Calculations on O3 adsorbed on Ru(0001) precovered with 2.9 PF3 per nm² (1.02 nm² cell) with rev-vdW-DF2 (remark: an adsorbed state may be short-lived; only a state on top of the layer, and a chemisorbed one may have been missed; it may split as it lands) yield a net Bader charge on the adsorbate of -0.11 e, a work function change on adsorption of 0.42 eV and a highest harmonic wavenumber of the adsorbate of 1122 cm-1. Calculations on NO adsorbed on CH2CHCH2-precovered Mo(110) with 2.7 CH2CHCH2 per nm² (simulation cell of 1.12 nm² in the surface plane) with rev-vdW-DF2 yield a net Bader charge on the adsorbate of -1.45 e, a work function change on adsorption of 0.14 eV and a highest harmonic wavenumber of the adsorbate of 645 cm-1.